According to r2SCAN, Zn4SbPN6 [Cm] (remark: doubtful: it includes the strain energy of another functional's geometry) has an alloy formation enthalpy from the Cmc21 parent compounds Zn₂PN₃ and Zn₂SbN₃ of 18.82 meV atom⁻¹.